DFT results

Calculations on NiYPO [P4/nmm, tetragonal] with DFT (r2SCAN) yield a cell volume per atom of 14.6 Å³/atom.
With DFT (r2SCAN), we obtain for the calcium lanthanum hydride CaLaH5 [R3m, rhombohedral] a cell volume per atom of 12.1 Å³/atom.
Calculations on ordered Hg0.25Zn0.75S [I-42m, tetragonal] with hybrid DFT (HSE06) yield a theoretical band gap of 2.38 eV.
With HSE06 with spin-orbit coupling, we obtain for Sn4Sb2Se [R-3m, rhombohedral] a HSE06 band gap including spin–orbit coupling of 0.00 eV, a signed inversion gap at the HSE06 level (positive if normal, negative if inverted) of -1.01 eV and a topologically nontrivial band gap calculated with HSE06 of 0.00 eV.
With DFT (r2SCAN), we obtain for TlScBr2F2 [P4/mmm] a magnetic moment of 0.00 μB per atom.
Calculations on Ca2YbIn2H2 [I4/mmm] with r2SCAN+U yield a ΔE(2+ → 3+) of 0.63 eV per ion and a divalent-to-trivalent volume collapse of 3.8 %.
Calculations on the lithium lutetium germanide LiLuGe [P-62m, hexagonal] with DFT (r2SCAN) yield a volumetric mass density of 7.40 g/cm³, a decomposition energy (negative if stable) of -83 meV atom⁻¹, a cohesive energy (E_coh) of 4.02 eV/atom and a N(EF) of 0.05 per eV per atom.
Calculations on Li4CN2F2 [R-3m, rhombohedral] with hybrid DFT (HSE06) yield a cell volume per atom of 10.1 Å³/atom.
With DFT (r2SCAN), we obtain for Y2SiS [I41/amd, tetragonal] a volumetric mass density of 4.24 g/cm³, a decomposition energy (negative if stable) of 17 meV atom⁻¹, a cohesive energy (E_coh) of 5.58 eV/atom and a N(EF) of 0.15 per eV per atom.
With r2SCAN+rVV10, we obtain for In6Te2Se7 [Cm] a cell volume per atom of 29.1 Å³/atom.
Calculations on GaSeBr [P3m1, trigonal] with HSE06+D3 yield a theoretical band gap of 2.67 eV.
With DFT (r2SCAN), we obtain for Li2YbIn intermetallic [Fm-3m, cubic] a volumetric mass density of 5.96 g/cm³, a decomposition energy (negative if stable) of 13 meV atom⁻¹, a cohesive energy (E_coh) of 2.22 eV/atom and a N(EF) of 1.32 per eV per atom.